{"formula": "Al1 Eu1 F6", "sg": "#225", "xc": "DFT (r2SCAN)", "nearest-neighbour bond length d(Al–F) [Å]": 1.81, "nearest-neighbour bond length d(Eu–F) [Å]": 2.23}
{"formula": "Mg3RuGa2", "sg": "Immm", "xc": "DFT (r2SCAN)", "ruthenium 4d density of states at the Fermi energy per eV per ruthenium atom": 0.60, "gallium 4s density of states at the Fermi energy per eV per gallium atom": 0.057, "gallium 4p density of states at the Fermi energy per eV per gallium atom": 0.45}
{"formula": "Cu4 Ga3 Zn2", "sg": "#12", "xc": "DFT (r2SCAN)", "shortest Cu–Cu distance [Å]": 2.41, "nearest-neighbour bond length d(Cu–Ga) [Å]": 2.41, "nearest-neighbour bond length d(Cu–Zn) [Å]": 2.46}
{"formula": "Cu8 Ga1 Zn2", "sg": "#12", "xc": "DFT (r2SCAN)", "number of electrons in occupied 4p states per Ga atom": 2.9, "occupied Ga 4p band center relative to the Fermi level [eV]": -4.11}
{"formula": "Ca1 Se2 Sn1", "sg": "#166", "xc": "r2SCAN+rVV10", "energy spacing of the two uppermost valence bands [eV]": 1.55}
{"formula": "Ir4 Sc3 Ta1", "sg": "#139", "xc": "DFT (r2SCAN)", "absorption cross section per particle volume (C_abs/V) for a small sphere immersed in water, 400 to 700 nm [μm²/μm³]": 16, "absorption cross section per particle volume (C_abs/V) for a small sphere immersed in water, 700 to 1350 nm [μm²/μm³]": 5.6}
{"formula": "brownmillerite-type Ca2Cr2O5", "xc": "r2SCAN+U", "m*_DOS (electrons) [m0]": 5.5, "300 K effective density of conduction-band states NC [cm⁻³]": 3.2e+20, "energy offset of the next same-spin conduction band [eV]": 0.00, "mh* [m0]": 2.4, "density of states effective mass of holes [m0]": 7.0, "valence-band effective DOS at 300 K [cm⁻³]": 4.7e+20}
{"formula": "Co7 Gd2", "sg": "#166", "xc": "DFT (r2SCAN)", "worst-axis ρ0λ [×10⁻¹⁶ Ω m²]": 25.2, "transport spin polarisation [%]": -67}